| Compound | Symmetry | System | Method | Result |
|---|---|---|---|---|
| zinc-blende gallium monophosphide | - | As$_{\mathrm{Ga}}$, on 1 of 16 sublattice sites | r2SCAN | lattice parameter a 5.478 Å; mean distance between the dopant and its 4 nearest neighbours 2.516 Å; lattice volume change on a per-atom basis 1.451 % |
| orthorhombic MgB$_2$C$_2$ | Pnnm | - | HSE06 | lattice parameter a 4.607 Å; length of lattice vector b 7.223 Å; unit-cell parameter c 2.759 Å; density 2.530 g/cm^3; mean nearest-neighbor separation 1.717 Å; shortest interatomic distance d$_{min}$ 1.565 Å |